Calculated properties

Crystal & Symmetry & Functional & CIELAB lightness & CIE 1976 a* coordinate & Color parameter b* & Colour coordinate C* (CIELAB) \\
\hline
Rh$_{5}$Mo & Cmmm, orthorhombic & r2SCAN meta-GGA & 89 & 0.00 & 2 & 2 \\
BePd$_{6}$Sb$_{2}$ & P$\bar{6}$2m, hexagonal & r2SCAN meta-GGA & 78 & -3 & -2 & 3 \\
BaBi3 & C2/m & r²SCAN+rVV10 & 79 & -1 & -1 & 1 \\
GaIr$_{2}$Zr$_{2}$ & C2/c, monoclinic & r2SCAN meta-GGA & 77 & 3 & 1 & 3 \\
La$_{2}$SiAs & Cmcm, orthorhombic & r²SCAN+rVV10 & 67 & 1 & -1 & 1 \\
Co$_{9}$MoTa$_{2}$ & P4/mmm, tetragonal & r2SCAN meta-GGA & 85 & 0.00 & 0.00 & 0.00 \\
Hg$_{4}$Te$_{3}$S & R3m, rhombohedral & r²SCAN+rVV10 & 67 & 0.00 & 5 & 5 \\
GaTaTiN & P$\bar{6}$m2, hexagonal & r2SCAN meta-GGA & 77 & -1 & -4 & 4 \\
Pd$_{2}$NiY$_{3}$ & P2$_{1}$/m, monoclinic & r2SCAN meta-GGA & 78 & 0.00 & 4 & 4 \\
Rh5B2 & C2/c & r2SCAN meta-GGA & 83 & 2 & 3 & 3 \\
Ta$_{2}$Ti$_{3}$B$_{6}$ & Cmmm, orthorhombic & r2SCAN meta-GGA & 75 & 0.00 & 0.00 & 1 \\
CuInGa3 & P21/m & r2SCAN meta-GGA & 93 & 0.00 & 0.00 & 0.00 \\